When the reaction MoBr4(g) + NH3(g) → MoN(s) + 2 Br2(g) + 3/2 H2(g) is calculated with optB88-vdW//rev-vdW-DF2 (remark: this method missed its lab check, putting depositions too far uphill), the ΔE_elec of reaction is 2.43 eV, the ΔG at 200 °C with each gas at 1 bar is 1.53 eV, the ΔG at 300 °C with each gas at 1 bar is 1.41 eV and the ΔG at 400 °C with each gas at 1 bar is 1.29 eV.